First-principles data

[r²SCAN] SrAgNiAs2(100) surface in I-4m2, 4.3 Å film (remark: doubtful: it includes the strain energy of another functional's geometry): E_surf = 0.69 J/m²
[LDA] Ca2HfSnO6 in P21/c: me* = 0.66 m0
[HSE] K3As (tripotassium arsenide) in P63/mmc, Se-for-As substitution (Se_As), 1 in 6 (remark: doubtful): cell spin magnetic moment = 1 Bohr magnetons
[GGA-PBEsol] MnCoS2 in R-3m: length of lattice vector a = 3.428 Å, lattice parameter c = 15.99 Å, mass density = 5.450 g cm⁻³, average nearest-neighbor distance = 2.351 Å, minimum interatomic distance = 2.313 Å
[SCAN] hcp aluminium in P63/mmc: density of states within about 0.2 eV of the Fermi energy = 0.401 states/eV per atom, avg. Fermi velocity vF = 15.62 10⁵ m/s
[GGA-PBE] In2AlGaO6 in R3: ΔH_mix relative to InGaO3 (R32) and InAlO3 (R32) = -1.176 meV atom⁻¹
[SevenNet-0 (machine-learned potential)] Ge7C in P3m1, In substituting for Ge (site 5 of 7), 1 in 28: substitution energy = 0.59 eV
[SevenNet-0 (machine-learned potential)] HfTiSe4 in P-3m1, Bi substituting for Se (next to 3 Ti), 1 in 16 (remark: doubtful: it includes the strain energy of another functional's geometry): substitution energy = 1.65 eV
[HSE06+D3(BJ)] In2GaSb2As(010) surface in Cm, 4.5 Å film: calculated direct gap Eg,dir = 2.060 eV
[GGA-PBE] ordered W0.5Mo0.5Se2 in Pmma, 2D sheet, 3 layers: valence band maximum below the vacuum level = 4.94 eV
[GGA-PBE] RbMnBr3 (rubidium manganese tribromide) in P63/mmc: net magnetic moment μ = 1.00 μB per atom
[GGA-PBEsol] M'-LuTaO4 in P2/c, (010) surface, 5.4 Å film: valence band maximum below the vacuum level = 7.77 eV
[HSE] anatase (titanium(IV) oxide), (110) slab, 6.7 Å film: calculated VBM–CBM gap = 3.69 eV; vs expt.: bulk TiO2 (anatase, I41/amd): band gap 3.2 eV (bulk)
[GGA-PBE] In2AlP2As(100) surface in Imm2, 8.3 Å film: E_surf = 0.60 J/m²
[PBE+D3(BJ)] BiSbSe2Te in R3m, 2D sheet, 1 layer: EA = 4.64 eV
[GGA-PBEsol] SnSi3 in P-4m2, neutral Sn-on-Si antisite (next to 2 Si and 2 Sn), 32-atom cell, Si-rich: defect formation energy = -0.22 eV